* gallium(III) bromide [P21/c, #14]: r2SCAN+D4 formation energy per atom -0.92 eV atom⁻¹ [lab value: GaBr3 (phase not stated): formation enthalpy = -92.4 kcal/mol, or -1 eV/atom (298 K)]
* LiNbO3-type ZnPbO3 [R3c, #161]: r2SCAN theoretical density 8.72 g cm⁻³, energy above the convex hull of competing phases 11 meV/atom, cohesive energy 3.78 eV atom⁻¹
* Mg2SrP2 [I4/mmm, #139]: r2SCAN net magnetization 0.00 μ_B/atom
* ordered Ta0.4Nb0.6As0.4P0.6 [P63/mmc, #194]: r2SCAN rigidity modulus 115 GPa, Young's modulus E 288 GPa
* aluminum arsenite [R-3, #148]: r2SCAN+rVV10 mean atomic volume 12.3 Å³/atom
* ilmenite-type MnNiO3 [R-3, #148]: r2SCAN+U+rVV10 mean atomic volume 9.4 Å³/atom
* ScMn2NaO6 [P21/m, #11]: r2SCAN maximum local moment m_max 2.45 μB, saturation magnetization 0.00 T, energy advantage of parallel spin alignment over the best alternative arrangement -5.5 meV per magnetic atom
* NaSbN2 [R-3m, #166]: r2SCAN mean atomic volume 12.5 Å³/atom
* TcMnO3 [Pnma, #62]: r2SCAN+U fit to orders mean-field Néel temperature T_N from energy mapping 652 K
* LuB2C2 [P4/mbm]: PBE net magnetization 0.00 μ_B/atom
* MnCs2BrCl4 [P4/mmm, #123], transition: Néel: r2SCAN+U fit to orders, mean field mean-field Néel temperature T_N from energy mapping 214 K
* calcium hydride iodide [P4/nmm, #129]: HSE06 computed VBM–CBM gap 4.03 eV